DFT results

## Ge₂Bi₂Se₂Te₃ (Cm)
DFT-PBEsol results
enthalpy of formation: -0.16 eV per atom

## AgAuS (Cmcm)
DFT-PBEsol results
enthalpy of formation: 0.06 eV per atom

## ScLaBiFeO₆ (R3)
DFT-PBEsol results
enthalpy of formation: -2.43 eV per atom

## ordered Bi₂S₁.₅Te₁.₅ (R3m)
DFT (LDA) results
enthalpy of formation: -0.39 eV per atom